Computed values

- low quartz (silicon dioxide), H<sub>i</sub>-Hf<sub>Si</sub> associate, charge +1, C1 symmetry, local vibrational mode: the only one found about its light atoms, mainly a stretch of O-H: HSE06 at r2SCAN's lattice (remark: further local modes may be missing; rough, as the stretch pulls hard on its neighbours) harmonic wavenumber 3297 cm-1